r2SCAN+rVV10 gives Ti5Mo (P6/mmm, No. 191) (remark: doubtful: it includes the strain energy of another functional's geometry) a formation energy from the elements of 0.0 eV atom⁻¹.